Computed values

At the r2SCAN+U level, the (001) surface plane of sodium uranate(V) (Pnma, No. 62) (2 O termination above O) shows an outward displacement of the outermost O atoms relative to the slab centre of -0.31 angstrom.

According to DFT (r2SCAN), the (111) surface of PrO (Fm-3m) (ending in half a plane of Pr over O) has an outward displacement of the outermost Pr atoms relative to the slab centre of -0.20 angstrom.

At the DFT (r2SCAN) level, the (010) surface of Ca3PtSi3 (C2/m) (ending in Ca3PtSi3 over Ca3PtSi3) shows an outward displacement of the outermost Ca atoms relative to the slab centre of 0.08 angstrom and an outward displacement of the outermost Pt atoms relative to the slab centre of -0.32 angstrom.

According to r2SCAN+U, the (010) surface plane of Mn₃Fe₄V₆O₂₄ (manganese iron vanadium oxide) (P1̄, No. 2) (O (out of FeO₃) termination above FeO₂ (out of FeO₃) and V) has an outward displacement of the outermost O atoms relative to the slab centre of -0.13 angstrom.

According to DFT (r2SCAN), F1 Ni1 Sb1 (100) (Pmmn, No. 59) (half a plane of F1 Ni1 Sb1 termination above F1 Ni1 Sb1) has an outward displacement of the outermost Ni atoms relative to the slab centre of -0.95 angstrom, an outward displacement of the outermost Sb atoms relative to the slab centre of 0.12 angstrom and an outward displacement of the outermost F atoms relative to the slab centre of 0.95 angstrom.

At the DFT (r2SCAN) level, zirconium tetrafluoride (110) (P2₁/c, No. 14) (half a plane of F termination above F, half a plane of F and F) shows an outward displacement of the outermost F atoms relative to the slab centre of -0.05 angstrom.

At the DFT (r2SCAN) level, tripotassium hydrogen diselenate (100) (C2/c, No. 15) (K termination above 2 O) shows an outward displacement of the outermost K atoms relative to the slab centre of -0.24 angstrom.

At the r2SCAN+U level, rubidium vanadyl phosphate (001) (P2₁2₁2₁, No. 19) (O termination above 2 O) shows an outward displacement of the outermost O atoms relative to the slab centre of 0.77 angstrom.